{"compound": "Cu on Ti's site in amorphous Ti42C17N41", "system": "mean over sites", "method": "RPBE on r2SCAN geometries", "remark": "not checked against measurements; a learned potential made the glass; some hops differ from the host atom's; only 2 sites gave a value; sites were chosen for an easy hop of the host's atom", "Eb(solute–V_Ti), neighbouring pair, positive for attraction [eV]": 0.34}